First-principles data

ordered GeSe0.4Te0.6 (R-3m) by PBEsol → ΔH_f -0.14 eV per atom
CaMgGeSe3 (P-6) by PBE → ΔH_f -0.89 eV per atom
half-Heusler NiFeSb by AM05 (remark: not the ground state) → ΔH_f 0.04 eV per atom
Pb2CGe (Pmn2_1) by revTPSS → ΔH_f 0.96 eV per atom
ordered HfS1.5Se0.5, freestanding sheet by r2SCAN (remark: doubtful: it includes the strain energy of another functional's geometry) → ΔH_f -1.75 eV per atom
HfZrTaN3 (P3m1) by PET-OMat-S (machine-learned potential) → ΔH_f -1.53 eV per atom
Ti2CO2 (I4/mmm) by r2SCAN+rVV10 → ΔH_f -1.34 eV per atom
Ba2HfZrO6 (P4/mmm) by r2SCAN → ΔH_f -3.63 eV per atom
In2AlGaS6 (R3) by RPBE (remark: doubtful: it includes the strain energy of another functional's geometry) → ΔH_f -0.52 eV per atom
GaTaAs2Br2 (Pm) by rev-vdW-DF2 (remark: doubtful: it includes the strain energy of another functional's geometry) → ΔH_f -0.42 eV per atom
ordered PtGe0.25Si0.75 (Pm) by LDA (remark: doubtful: it includes the strain energy of another functional's geometry) → ΔH_f -0.64 eV per atom
β-Ge3N4 (P6_3/m) by SevenNet-l3i5 (machine-learned potential) → ΔH_f -0.09 eV per atom [measured: Ge3N4 (phase not stated): formation enthalpy -15.7 kcal/mol (298 K)]